{"formula": "LiO6OsSc2", "sg": "No. 14", "case": "+0.5% equibiaxial strain in (001)", "xc": "DFT (PBEsol)", "maximum site-projected spin moment [μ_B]": 1.956, "energy relative to the unstrained structure [meV per atom]": 0.351, "mean in-plane normal stress in the tension-positive convention [GPa]": 1.197}
{"formula": "Ag2Se3Si", "sg": "No. 9", "case": "external pressure of 3 GPa", "xc": "DD-PBE0", "calculated bandgap energy [eV]": 1.76}
{"formula": "C3MoNbSi", "sg": "No. 156", "case": "P3m1 ordering, 21% unlike pairs", "xc": "DFT (PBEsol)", "enthalpy of formation [eV atom⁻¹]": 0.23}
{"formula": "La2Si2O7", "sg": "C2/m", "xc": "GW (G0W0@PBEsol)", "calculated bandgap energy [eV]": 6.87}